Simulation summary

CoPbF$_6$ (R-3, #148) by PET-OMat-S (machine-learned potential) => C44 31.04 GPa, ν$_H$ 0.107, polycrystalline longitudinal sound velocity 2.865 km/s, isotropic aggregate V$_S$ 1.900 km/s, Debye temperature derived from elastic moduli 249.4 K
MgGa$_5$ (P-62m, #189) by HSE06 => frequency of the lowest Γ-point optical mode (negative values denote imaginary frequencies) 44.79 cm⁻¹
K$_3$AuSe$_2$ (R-3c, #167) by r2SCAN => direction-averaged optical dielectric constant 3.548, mean long-wavelength refractive index 1.884, birefringence (n$_e$ − n$_o$) 0.378
MgAl$_2$ZrO$_6$ (P-3m1, #164) by HSE06 => calculated direct gap E$_g$,dir 3.224 eV
Sn$_2$Ge$_5$C (R3m, #160) by r2SCAN (remark: without LO-TO splitting) => highest phonon wavenumber at q = 0 (without LO–TO splitting) 514 cm⁻¹
CsTl2InCl6 (R3) by HSE06 => frequency of the lowest Γ-point optical mode (negative values denote imaginary frequencies) 28.02 cm⁻¹
TaNb2C3 (P4/nmm) by PBEsol => frequency of the lowest Γ-point optical mode (negative values denote imaginary frequencies) 95.58 cm⁻¹, phonon-limited basal-plane resistivity at 300 K 15.16 micro-ohm cm, c-axis ρ$_e$-ph at 300 K 31.67 micro-ohm cm, electron-phonon coupling parameter 0.650, mean free path of electrons at 300 K 5.158 nm
hafnium monosilicide (P6$_3$/mmc, #194) by PBEsol => formation energy per atom -0.13 eV/atom; vs measured: HfSi (Pnma): formation enthalpy -34 kcal/mol (298 K, listed as formation energy)
Tl$_2$HSI (P4mm, #99) by AK13 => direction-averaged optical dielectric constant 4.477, mean long-wavelength refractive index 2.116
V$_3$Se (Pm-3n, #223), with the lattice vectors of Nb$_3$Se by PET-OMat-S (machine-learned potential) (remark: without LO-TO splitting) => highest phonon wavenumber at q = 0 (without LO–TO splitting) 129 cm⁻¹
YScInN$_3$ (P3m1, #156), (10-10) biaxial strain, ε = -1.5% by WC => calculated energy gap 1.04 eV
HgMg3Te4 (Amm2) by SevenNet-l3i5+D3(BJ) (machine-learned potential) => V/N 33.6 Å^3/atom